Simulation summary

[PBEsol+DMFT] TiCoGe in P-62m, #189, pressure: 2.5 GPa: largest lasting moment of a d shell in the paramagnet = 0.277 μB, largest instantaneous moment of a d shell = 1.615 μB, mass enhancement of the quasiparticles = 1.401
[PBEsol+DMFT] MgMnO3 in Cmcm, #63, at the lattice parameters of MgVO3: largest lasting moment of a d shell in the paramagnet = 2.852 μB, largest instantaneous moment of a d shell = 3.056 μB
[PBEsol+DMFT] MnNi3 in I4/mmm, #139: largest lasting moment of a d shell in the paramagnet = 3.292 μB, largest instantaneous moment of a d shell = 3.506 μB
[PBEsol+DMFT] LiNbPt2 in P4/mmm, #123, ε_biax = -1% in the (001) plane: largest lasting moment of a d shell in the paramagnet = 0.112 μB, largest instantaneous moment of a d shell = 1.721 μB, mass enhancement of the quasiparticles = 1.067
[PBEsol+DMFT] MnCo2Al in Fm-3m, -1.6% biaxial strain in the (110) plane: largest lasting moment of a d shell in the paramagnet = 3.119 μB, largest instantaneous moment of a d shell = 3.366 μB
[PBEsol+DMFT] B2 RhFe in Pm-3m, #221, at the lattice parameters of RhGa: largest lasting moment of a d shell in the paramagnet = 2.840 μB, largest instantaneous moment of a d shell = 2.997 μB
[PBEsol+DMFT] Fe2Ga in P-3m1: largest lasting moment of a d shell in the paramagnet = 1.883 μB, largest instantaneous moment of a d shell = 2.363 μB
[PBEsol+DMFT] CaFeAs2O6 in R3: largest lasting moment of a d shell in the paramagnet = 4.690 μB, largest instantaneous moment of a d shell = 4.720 μB
[PBEsol+DMFT] Ca2V3O8 in C2/m, +0.75% biaxial strain in the (001) plane: largest lasting moment of a d shell in the paramagnet = 0.994 μB, largest instantaneous moment of a d shell = 1.564 μB
[PBEsol+DMFT] RbCuGaF6 in P312, #149: largest lasting moment of a d shell in the paramagnet = 0.961 μB, largest instantaneous moment of a d shell = 0.981 μB
[PBEsol+DMFT] Co2AlSn in P4/mmm, P4/mmm order with 33% unlike pairs: largest lasting moment of a d shell in the paramagnet = 0.362 μB, largest instantaneous moment of a d shell = 1.348 μB, mass enhancement of the quasiparticles = 1.697
[PBEsol+DMFT] ZnRh2Se4 in C2/m, #12: largest lasting moment of a d shell in the paramagnet = 0.000 μB, largest instantaneous moment of a d shell = 1.186 μB
[PBEsol+DMFT] RuAgF6 in P-31c, #163: largest lasting moment of a d shell in the paramagnet = 2.701 μB, largest instantaneous moment of a d shell = 2.899 μB
[PBEsol+DMFT] W5Co in Cmmm, #65, uniaxial strain ∥ [100]: -2.25%: largest lasting moment of a d shell in the paramagnet = 1.009 μB, largest instantaneous moment of a d shell = 1.662 μB, mass enhancement of the quasiparticles = 2.045
[PBEsol+DMFT] spinel ZnTi2O4, ε_biax = +2% in the (111) plane: largest lasting moment of a d shell in the paramagnet = 0.504 μB, largest instantaneous moment of a d shell = 1.369 μB, mass enhancement of the quasiparticles = 1.827
[PBEsol+DMFT] Cs2Li2RhO4 in Immm, #71, ε_biax = +2% in the (001) plane: largest lasting moment of a d shell in the paramagnet = 0.751 μB, largest instantaneous moment of a d shell = 1.407 μB
[PBEsol+DMFT] Fe6Pt5Ni in Immm, #71: largest lasting moment of a d shell in the paramagnet = 2.504 μB, largest instantaneous moment of a d shell = 2.763 μB
[PBEsol+DMFT] Cu6PbO8 in Fm-3m, at 6 GPa: largest lasting moment of a d shell in the paramagnet = 0.796 μB, largest instantaneous moment of a d shell = 0.923 μB
[PBEsol+DMFT] half-Heusler TiPtSn: largest lasting moment of a d shell in the paramagnet = 0.041 μB, largest instantaneous moment of a d shell = 1.600 μB
[PBEsol+DMFT] ordered Mo0.125W0.875 in P4/mmm, #123: largest lasting moment of a d shell in the paramagnet = 0.000 μB, largest instantaneous moment of a d shell = 1.712 μB, mass enhancement of the quasiparticles = 1.012
[PBEsol+DMFT] CoTiRhSe4 in Cm, #8: largest lasting moment of a d shell in the paramagnet = 1.629 μB, largest instantaneous moment of a d shell = 1.843 μB
[PBEsol+DMFT] ZrV2N in P4/nmm: largest lasting moment of a d shell in the paramagnet = 0.402 μB, largest instantaneous moment of a d shell = 1.927 μB, mass enhancement of the quasiparticles = 1.342
[PBEsol+DMFT] Y2FeAu in P4/mmm, #123, ε_biax = -1.5% in the (001) plane: largest lasting moment of a d shell in the paramagnet = 0.676 μB, largest instantaneous moment of a d shell = 1.846 μB, mass enhancement of the quasiparticles = 1.559
[PBEsol+DMFT] Ta2VSnSe8 in P3m1, -2% uniaxial strain along [11-20]: largest lasting moment of a d shell in the paramagnet = 1.213 μB, largest instantaneous moment of a d shell = 2.132 μB, mass enhancement of the quasiparticles = 1.719